Within ωB97M-V/SMD//B3LYP-D4, breaking of the Al–O bond in the Al2O3 model compound Al(OH)2(H2O)-OAl(OH)2(H2O) by ethanoic acid under aqueous conditions (explicit solvation by 3 further H2O, 1 mol dm⁻³ etchant, mechanism in which the metal first coordinates the new ligand) (remark: this method missed its lab check; the change with temperature is unreliable; the metal has fewer neighbors than in many solids, so may react far more easily than its film; the metal may hold too few waters; ωB97M-V's barriers on metals are below measured ones; forms with a further bridge, which can be much lower, were left out) is found to have a Gibbs energy barrier at 80 °C (largest rise from the reactants or any minimum reached first) of 55.1 kJ/mol and a log10 of the Eyring rate per bond in s⁻¹ (80 °C, 1 mol/L of etchant) of 4.7.